Computed values

crystal; symmetry; case; theory; remark; excess core energy per unit length over the most stable r2SCAN core structure [eV/Å]
indium phosphide InP; F-43m; undissociated screw dislocation, Burgers vector 1/2⟨110⟩, line along ⟨110⟩, core structure: shuffle set, in the middle of a six-membered ring, dipole array with cores 20 Å apart; dielectric-dependent r2SCAN hybrid on r2SCAN geometries; "the same calculation in r2SCAN missed its lab check; the lowest core is split in two, so its energy depends on the cell"; 0.025